We ran DFT-PBEsol on Pb6Se5 (C2/m) and found that its density of states within about 0.4 eV of the Fermi level is 0.234 states/eV per atom, its shear modulus (Hill average) is 16.66 GPa, its Young's modulus (Hill average) is 43.61 GPa, its Poisson's ratio (Hill average) is 0.309, its longitudinal speed of sound in a polycrystal is 2.673 km/s and its transverse speed of sound in a polycrystal is 1.406 km/s.